r2SCAN predicts that LaPt (P63/mmc, #194) has a shear modulus of 23 GPa and a Young's modulus of 64 GPa. r2SCAN predicts that ScCuSn (P63mc) has a shear modulus of 62 GPa and a Young's modulus of 152 GPa. r2SCAN gives Ti8Nb3SbO26 (P2/m) a shear modulus of 69 GPa and a Young's modulus of 184 GPa. r2SCAN predicts that ScH2Br (Pca21, #29) has a shear modulus of 17 GPa and a Young's modulus of 42 GPa. r2SCAN+rVV10 predicts that Sr5Bi2Te2 (R3, #146) has a shear modulus of 21 GPa and a Young's modulus of 52 GPa. r2SCAN gives Au2MoO4 (P4/nbm, #125) a shear modulus of 23 GPa and a Young's modulus of 63 GPa. r2SCAN+rVV10 gives Pb2HfO6 (P21/c, #14) a shear modulus of 56 GPa and a Young's modulus of 146 GPa. r2SCAN+rVV10 gives Te7O6F30 (P-1, #2) a shear modulus of 13 GPa and a Young's modulus of 32 GPa.